DFT results

[HSE] YNi2In4 (I4/mmm): enthalpy of formation = -0.1 eV per atom
[PET-OMat-S (machine-learned potential)] cubic NbRu2Al (Fm-3m, No. 225), +1.5% biaxial strain in (001), no Poisson relaxation (remark: without LO-TO splitting): ω_max(Γ) = 284 cm^-1